Calculated properties

GGA-PBEsol predicts that Mg-Si co-doped wurtzite AlN with 8.33% Mg and 8.33% Si on the cation sites (film orientation (0001), +3% biaxial strain, single quasi-random Al40Mg4Si4N48 supercell, mono-domain) (remark: not checked against measurements) has a piezoelectric tensor element e33 of 2.28 C/m², a piezoelectric tensor element e31 of -0.47 C/m², a piezoelectric tensor element e15 of -0.14 C/m² and an e31,f of -1.43 C/m².
r2SCAN+rVV10 predicts that wurtzite AlN with Mg on 16.7% of the cation sites and Hf on 16.7% of the cation sites ((0001) film at 0% biaxial strain, one quasi-random Al32Mg8Hf8N48 cell, single domain) (remark: not checked against measurements) has a piezoelectric tensor element e33 of 2.37 C/m², a piezoelectric tensor element e31 of -0.68 C/m², a piezoelectric tensor element e15 of -0.28 C/m² and an e31,f of -1.93 C/m².
r2SCAN+rVV10 gives polar orthorhombic (Pca21) ZrO2 with Zn on 3.12% of the cation sites and compensating vacancies on 1.56% of the O sites ((111) film at -2% biaxial strain, one quasi-random Zr31ZnO63 cell, single domain, axis 1 the long one and 3 along the polarization as counted from fluorite) (remark: not checked against measurements) a piezoelectric tensor element e33 of -2.20 C/m², a piezoelectric tensor element e31 of -1.37 C/m², a piezoelectric tensor element e32 of -2.18 C/m², a piezoelectric tensor element e15 of -0.19 C/m² and a piezoelectric tensor element e24 of 0.69 C/m².
r2SCAN+rVV10 gives polar orthorhombic (Pca21) HfO2 with Ce on 6.25% of the cation sites ((111) thin film under +2% epitaxial strain, equal biaxial, one Hf30Ce2O64 SQS supercell, single-domain, Cartesian 1 along the longest lattice vector of the polar cell, 3 along +P with fluorite as the zero of polarization) (remark: not checked against measurements) a piezoelectric tensor element e33 of -1.46 C/m², a piezoelectric tensor element e31 of -2.43 C/m², a piezoelectric tensor element e32 of -1.65 C/m², a piezoelectric tensor element e15 of -0.39 C/m² and a piezoelectric tensor element e24 of 0.63 C/m².
r²SCAN predicts that wurtzite GaN with Sc on 41.7% of the cation sites ((0001) film at 0% biaxial strain, one quasi-random Ga28Sc20N48 cell, single domain) (remark: not checked against measurements) has a piezoelectric tensor element e33 of 1.86 C/m², a piezoelectric tensor element e31 of -0.53 C/m², a piezoelectric tensor element e15 of -0.22 C/m² and an e31,f of -1.67 C/m².
r2SCAN+rVV10 gives polar orthorhombic (Pca21) Hf0.5Zr0.5O2 with Ge on 6.25% of the cation sites ((001) film at +2% biaxial strain, one quasi-random Hf15Zr15Ge2O64 cell, single domain, axis 1 the long one and 3 along the polarization as counted from fluorite) (remark: not checked against measurements) a piezoelectric tensor element e33 of -2.45 C/m², a piezoelectric tensor element e31 of -3.54 C/m², a piezoelectric tensor element e32 of -1.90 C/m², a piezoelectric tensor element e15 of -0.70 C/m² and a piezoelectric tensor element e24 of 0.61 C/m².
DFT-LDA predicts that w-Al0.75Sc0.25N:(Be,O) with Be substituting 8.33% of cations and O substituting 8.33% of anions (unstressed single-domain crystal, disorder represented by a single Al32Sc12Be4N44O4 quasirandom cell) (remark: not checked against measurements) has a piezoelectric tensor element e33 of 2.68 C/m², a piezoelectric tensor element e31 of -0.55 C/m², a piezoelectric tensor element e15 of -0.22 C/m² and an e31,f of -2.06 C/m².
GGA-PBEsol gives HfO2 (polar orthorhombic Pca2₁) doped with Be on 3.12% of the cation sublattice and charge-balanced by vacancies on 1.56% of O sites ((001) thin film under 0% epitaxial strain, equal biaxial, one Hf31BeO63 SQS supercell, single-domain, Cartesian 1 along the longest lattice vector of the polar cell, 3 along +P with fluorite as the zero of polarization) (remark: not checked against measurements) a piezoelectric tensor element e33 of -1.64 C/m², a piezoelectric tensor element e31 of -1.49 C/m², a piezoelectric tensor element e32 of -1.49 C/m², a piezoelectric tensor element e15 of -0.13 C/m² and a piezoelectric tensor element e24 of 0.62 C/m².
r²SCAN predicts that the polar o-phase of ZrO2 (space group Pca2_1) doped with Mo at 12.5% of cation sites and charge-balanced by vacancies on 6.25% of cation sites (unstressed, one Zr26Mo4O64 special quasi-random structure, single-domain, long axis labelled 1, positive 3 along the polarization relative to the fluorite parent phase) (remark: not checked against measurements; functionals disagree widely) has a piezoelectric tensor element e33 of -1.17 C/m².
HSE gives wurtzite GaN with Be on 4.17% of the cation sites and Ti on 4.17% of the cation sites (stress-free, one quasi-random Ga44Be2Ti2N48 cell, single domain) (remark: not checked against measurements) a piezoelectric tensor element e33 of 0.74 C/m², a piezoelectric tensor element e31 of -0.35 C/m², a piezoelectric tensor element e15 of -0.24 C/m² and an e31,f of -0.55 C/m².
r²SCAN predicts that polar orthorhombic (Pca21) HfO2 with Ce on 12.5% of the cation sites, with the dopants filling adjacent cation planes in turn, normal to the polar phase's c axis (stress-free, Hf28Ce4O64 cell, single domain, axis 1 the long one and 3 along the polarization as counted from fluorite) (remark: not checked against measurements) has a piezoelectric tensor element e33 of -1.38 C/m², a piezoelectric tensor element e31 of -1.78 C/m², a piezoelectric tensor element e32 of -1.55 C/m², a piezoelectric tensor element e15 of -0.22 C/m² and a piezoelectric tensor element e24 of 0.58 C/m².
r2SCAN+rVV10 predicts that HfO2 (polar orthorhombic Pca2₁) doped with Gd on 6.25% of the cation sublattice and charge-balanced by vacancies on 1.56% of O sites ((111) thin film under +3% epitaxial strain, equal biaxial, one Hf30Gd2O63 SQS supercell, single-domain, Cartesian 1 along the longest lattice vector of the polar cell, 3 along +P with fluorite as the zero of polarization) (remark: not checked against measurements; functionals disagree widely) has a piezoelectric tensor element e33 of -2.19 C/m².
r²SCAN predicts that Ca-Ge co-doped wurtzite AlN with 12.5% Ca and 12.5% Ge on the cation sites (unstressed single-domain crystal, disorder represented by a single Al36Ca6Ge6N48 quasirandom cell) (remark: not checked against measurements) has a piezoelectric tensor element e33 of 1.29 C/m², a piezoelectric tensor element e31 of -0.51 C/m², a piezoelectric tensor element e15 of -0.34 C/m² and an e31,f of -0.93 C/m².
r2SCAN+rVV10 gives gadolinium- and germanium-doped Pca2_1 ZrO2 with the two dopants on 12.5% and 6.25% of the cation sites respectively and 3.12% of the O sites vacant for charge compensation (unstressed, one Zr26Gd4Ge2O62 special quasi-random structure, single-domain, long axis labelled 1, positive 3 along the polarization relative to the fluorite parent phase) (remark: not checked against measurements; the polar phase is strongly distorted; functionals disagree widely) a piezoelectric tensor element e33 of -0.65 C/m².
HSE predicts that polar o-Hf0.5Zr0.5O2 co-doped with cation-site Gd (3.12%) and anion-site F (1.56%) (unstressed, one Zr16Hf15GdO63F special quasi-random structure, single-domain, long axis labelled 1, positive 3 along the polarization relative to the fluorite parent phase) (remark: not checked against measurements) has a piezoelectric tensor element e33 of -1.34 C/m², a piezoelectric tensor element e31 of -1.92 C/m², a piezoelectric tensor element e32 of -1.58 C/m², a piezoelectric tensor element e15 of -0.32 C/m² and a piezoelectric tensor element e24 of 0.58 C/m².
r²SCAN gives wz-GaN with a cation-site Gd concentration of 8.33% (unstressed single-domain crystal, disorder represented by a single Ga44Gd4N48 quasirandom cell) (remark: not checked against measurements) a piezoelectric tensor element e33 of 0.98 C/m², a piezoelectric tensor element e31 of -0.46 C/m², a piezoelectric tensor element e15 of -0.29 C/m² and an e31,f of -0.77 C/m².